Calculated properties

| Formula | System | Functional | Remark | Result |
|---|---|---|---|---|
| Mo substituting for Si at the (114)[1-10] symmetric tilt grain boundary in C11b MoSi2 | substituting on the most open Si site, one antisite atom per 0.81 nm² | r2SCAN | not checked against measurements; the antisite atom relaxes over 1 Å off that site | segregation energy relative to a substitutional site in bulk MoSi2 (negative = favorable segregation) -2.79 eV |
| S_Mo substitutional defect at the coincidence-site interface of tetragonal-phase MoSi2(110) and N-terminated TiN(111) | one solute atom per 0.71 nm², matched at 4:9 surface cells, rotated by 0.1°, TiN strained by 0.9% and 0.6% | RPBE | not checked against measurements; an idealized interface, with no sites tried inside the TiN; the solute relaxes over 1 Å off that site | segregation energy at the most stable site, relative to a substitutional site in bulk MoSi2 (negative = favorable segregation) -4.54 eV |
| Cl substituting for Mo at the coincidence interface of tetragonal MoSi2(110) with β-Si3N4(0001) | one solute atom per 0.53 nm², matched at 3:1 surface cells, rotated by 29.9°, Si3N4 strained by 3.1% and 2.8% | PBEsol | not checked against measurements; an idealized interface, with no sites tried inside the Si3N4 | segregation energy at the most stable site, relative to a substitutional site in bulk MoSi2 (negative = favorable segregation) -5.11 eV |
| Cl substituting for Mo at the metastable form of the coincidence interface of tetragonal MoSi2(110) with O-terminated α-quartz SiO2(0001) | one solute atom per 1.59 nm², matched at 9:7 surface cells, rotated by 19°, SiO2 strained by 4.4% and 4% | RPBE | not checked against measurements; an idealized interface, with no sites tried inside the SiO2; the partner has distorted; the clean interface may be only metastable; a lower, rearranged form isn't counted; the solute relaxes over 1 Å off that site | segregation energy at the most stable site, relative to a substitutional site in bulk MoSi2 (negative = favorable segregation) -6.44 eV |
| Mo substituting for Si at the coincidence interface of tetragonal MoSi2(110) with bcc Ta(110) | one antisite atom per 1.06 nm², matched at 3:7 surface cells, rotated by 24.7°, Ta strained by 1.4% and -3.1% | r2SCAN | not checked against measurements; an idealized interface, with no sites tried inside the Ta | segregation energy at the most stable site, relative to a substitutional site in bulk MoSi2 (negative = favorable segregation) -2.05 eV |
| Cl substituting for Mo at the coincidence interface of tetragonal MoSi2(110) with Si-terminated 3C-SiC(111) | one solute atom per 0.71 nm², matched at 4:9 surface cells, rotated by 0.1°, SiC strained by -2% and -2.3% | RPBE | not checked against measurements; an idealized interface, with no sites tried inside the SiC; the solute relaxes over 1 Å off that site | segregation energy at the most stable site, relative to a substitutional site in bulk MoSi2 (negative = favorable segregation) -3.75 eV |
| Si substituting for Mo at the coincidence interface of tetragonal MoSi2(110) with Ti(0001) | one antisite atom per 0.71 nm², matched at 4:9 surface cells, rotated by 0.1°, Ti strained by 2.8% and 2.5% | r2SCAN | not checked against measurements; an idealized interface, with no sites tried inside the Ti | segregation energy at the most stable site, relative to a substitutional site in bulk MoSi2 (negative = favorable segregation) -4.97 eV |